Hg1 Mg1 S2 in R3m by DFT-PBEsol → Debye characteristic temperature from elastic data 211.4 K